First-principles data

| Compound | System | Functional | Remark | Result |
|---|---|---|---|---|
| gaseous dicobalt hexacarbonyl tert-butylacetylene (CCTBA) | O atom (bonded to C; one of 6 alike), isolated molecule | r2SCAN on r2SCAN+rVV10 geometries | - | Bader charge of O (ground state) -1.15 e; Bader charge of O (with the core hole, counting its charge) -0.68 e; range of the initial-state O 1s shifts over the like atoms (highest less lowest) 0.14 eV |
| adsorbate-free β-Si3N4(0001) | O atom (bonded to C, and to Si of the surface; accepting an H bond from O) of intact adsorbed acetylacetone (enol), coverage 0.67 per nm² | r2SCAN on r2SCAN+rVV10 geometries | the surface is metastable, as it has a lower form; at best metastable, as a reacted form is lower | Bader charge of O (ground state) -1.28 e; Bader charge of O (with the core hole, counting its charge) -0.76 e; adsorbate's gain of Bader electrons with the core hole (which overstates the charge transfer) 0.32 |